First-principles data

- GeO₈SiSr₄ (F222, No. 22): PBEsol (remark: doubtful) directional harmonic mean hole mass ⟨1/mh*⟩⁻¹ 2.171 mₑ
- Sr2Sb2O2Te3 (C2/m): r²SCAN directional harmonic mean hole mass ⟨1/mh*⟩⁻¹ 0.273 mₑ
- Al₇Hg₂InSb₈Te₂ (Pm, No. 6): N12 directional harmonic mean hole mass ⟨1/mh*⟩⁻¹ 0.135 mₑ, mixing energy relative to HgIn₄Sb₄Te and HgAl₄Sb₄Te in the R3m structure 3.254 meV atom⁻¹
- Mg4Zn3CdTe8 (C2): HSE06 directional harmonic mean hole mass ⟨1/mh*⟩⁻¹ 0.331 mₑ, mixing energy relative to MgZnTe₂ and MgCdTe₂ in the I-42d structure 3.364 meV atom⁻¹
- S₄SnZr (C2/m, No. 12), free-standing 2D crystal, 2 monolayers: r2SCAN+rVV10 directional harmonic mean hole mass ⟨1/mh*⟩⁻¹ 0.379 mₑ
- Al₂PbS₄ (P4/nbm, No. 125): mBEEF directional harmonic mean hole mass ⟨1/mh*⟩⁻¹ 0.460 mₑ
- germanium monoselenide (R-3m, No. 166), free-standing 2D crystal, 1-layer-thick film: WC directional harmonic mean hole mass ⟨1/mh*⟩⁻¹ 1.708 mₑ
- AgHgLiSe₄Si (Pc, No. 7): PBEsol (remark: doubtful) directional harmonic mean hole mass ⟨1/mh*⟩⁻¹ 0.583 mₑ
- MgNiO₃ (R-3, No. 148): PBEsol (remark: doubtful) directional harmonic mean hole mass ⟨1/mh*⟩⁻¹ 4.698 mₑ
- At₂Br (C2, No. 5), free-standing 2D crystal, 1-layer-thick film: rVV10 directional harmonic mean hole mass ⟨1/mh*⟩⁻¹ 1.042 mₑ
- ScZrTaO6 (P42nm): r²SCAN directional harmonic mean hole mass ⟨1/mh*⟩⁻¹ 2.033 mₑ
- LuScO3 (P63/mmc): TM directional harmonic mean hole mass ⟨1/mh*⟩⁻¹ 0.902 mₑ